Computed values

PBEsol gives Ca-doped wurtzite AlN with 6.25% cation substitution and compensating N vacancies on 2.08% of N sites (σ = 0, Al$_{45}$Ca$_3$N$_{47}$ SQS (one configuration), homogeneous P reversal, wurtzite → h-BN-like → inverted wurtzite) (remark: not checked against measurements) a polarization reversal barrier of 156.8 meV per formula unit, a ΔE(reversed − initial), same dopant site occupancy of -3.5 meV per formula unit and a P$_{sp}$ (half the switching charge along c) of 123.3 μC cm⁻².
binary-encounter-Bethe (BEB) theory on G0W0 levels//ωB97X-D3(BJ) gives gaseous HfCl3(NH2) (name: amidotrichlorohafnium) (remark: not checked against measurements) a peak total electron-impact ionisation cross-section of 16.9 Å² and an electron kinetic energy at the ionisation cross-section peak (E$_{peak}$) of 70 eV.